DFT results

TiNbCu2Si4 (No. 99) / r2SCAN / formation enthalpy -0.46 eV atom⁻¹